geikielite (TiMgO3)
functional: HSEsol
calculated band gap: 5.2 eV
expt.: band gap = 3.7 eV (298 K)

Bi2Sb2Se3Te3 (space group Cm)
functional: PBE+D3
remark: doubtful: it includes the strain energy of another functional's geometry
formation energy: -0.2 eV per atom

trigonal ordered CdS0.5Se0.5 (space group P3m1, trigonal), (11-20) face, 8.4 Å film
functional: HSE06 hybrid DFT
ionization potential: 6.6 eV

tetragonal Ti2ZrN3 (space group I4/mmm, tetragonal), neutral nitrogen vacancy (V_N) (next to 5 Ti and 1 Zr), 30-atom cell, from the pure elements
functional: r2SCAN+SOC
remark: doubtful: it includes the strain energy of another functional's geometry
formation energy: 3.3 eV

trigonal SnTiSe4 (space group P-3m1, trigonal)
functional: PBE+D3(BJ)
lattice constant a: 3.683 Å
lattice constant c: 11.85 Å

hexagonal TiSiC2 (space group P6_3mc, hexagonal)
functional: HSE06 hybrid DFT
calculated band gap: 2.0 eV

δ-HfN, (001) face, 13.6 Å film
functional: RPBE
density of states within about 0.2 eV of the Fermi level: 0.274 states/eV per atom

monoclinic SnSSe (space group Pm, monoclinic), nanosheet, 1 layer
functional: PBE+D3(BJ)
ionization potential: 6.0 eV

wurtzite MgTe, neutral tellurium interstitial (Te_i), 36-atom cell
functional: HSE06 hybrid DFT
calculated widest gap near the Fermi level: 2.466 eV
calculated gap between filled and empty levels: 2.466 eV
expt.: undoped MgTe (β, wurtzite, P63mc): band gap = 3.49 eV (direct)

CoNiAs2 (space group P-3m1), (11-20) surface, 7.2 Å film
functional: DFT (PBE)
surface energy: 1.0 J/m²

WMoS2Se2 (space group Pm)
functional: PET-OMat-S+D3(BJ) (machine-learned potential)
remark: without LO-TO splitting
highest zone-center phonon frequency: 428 cm⁻¹

YNb6Sn6 (space group P6/mmm), Al substituting for Sn (site 2 of 3), 16.7% Al
functional: PW91
density of states within about 0.4 eV of the Fermi level: 0.509 states/eV per atom

hexagonal Hg3Li (space group P6_3/mmc, hexagonal)
functional: optB86b-vdW
density of states within about 0.2 eV of the Fermi level: 0.282 states/eV per atom

monoclinic AlScInYN4 (space group Cm, monoclinic)
functional: PET-OMat-S (machine-learned potential)
remark: doubtful: the cell and its end members may not have kept one structure
energy of mixing from In2ScAlN4 and Y2ScAlN4 in the Cm structure: 30.86 meV/atom

zinc-blende AlP, (110) face, 3.9 Å film
functional: SCAN
calculated band gap: 2.6 eV
expt.: bulk AlP (zincblende, F-43m): band gap = 2.45 eV (298 K, indirect)

trigonal AlGa3N3P (space group P3m1, trigonal), indium-on-gallium substitution (In_Ga) (site 3 of 3), 1 in 12
functional: DFT (PBEsol)
lattice constant a: 3.340 Å
lattice constant c: 11.14 Å
mean distance from the doped site to its 3 nearest neighbours: 2.163 Å
change in volume per atom: 1.897 %

tetragonal CuTi (space group P4/nmm, tetragonal), neutral antisite titanium on the copper sublattice (Ti_Cu), under -1.5% of biaxial strain in the (001) plane, 32-atom cell
functional: DFT-LDA
mean outward shift of the defect site's first shell of neighbours: 0.023 Å
largest shift of a host atom: 0.079 Å

orthorhombic CdAg2 (space group Immm, orthorhombic), (001) face, 18.0 Å film
functional: DFT (PBEsol)
remark: doubtful: it includes the strain energy of another functional's geometry
surface energy: 1.1 J/m²

TaMoTe2Se2, sheet
functional: WC
remark: doubtful
density of states within about 0.4 eV of the Fermi level: 0.546 states/eV per atom

Pd3Li (space group Pm-3m), Pb substituting for Li, 1 in 8
functional: PET-OMat-S (machine-learned potential)
substitution energy: 0.4 eV

monoclinic ordered Cd0.5Zn0.5S0.25Se0.75 (space group Pm, monoclinic), neutral antisite sulfur on the selenium sublattice (S_Se) (site 3 of 3), 32-atom cell, from the pure elements
functional: optB88-vdW
remark: doubtful: it includes the strain energy of another functional's geometry
formation energy: -0.4 eV

cubic ordered Rb0.25Na0.75 (space group Fm-3m, cubic)
functional: rSCAN
remark: doubtful: it includes the strain energy of another functional's geometry
formation energy: 0.1 eV per atom

ordered GaSe0.625Te0.25S0.125, nanosheet
functional: r2SCAN meta-GGA
energy of mixing from Ga8Se5S3 and Ga8Se5Te3 as such sheets: 3.676 meV/atom

cubic VZr (space group Pm-3m, cubic)
functional: revPBE
calculated band gap: 0.0 eV